{"formula": "Co3Ni4ZnGa4", "sg": "Pmma", "xc": "DFT (r2SCAN)", "remark": "the magnetic order is undecided", "maximum atomic magnetic moment μ_max [Bohr magnetons]": 2.15, "volume magnetization μ0M [T]": 0.43, "magnitude of the spin polarization at the Fermi level [%]": 33, "lowest energy among non-FM spin configurations, referenced to FM [meV per magnetic atom]": 0.0}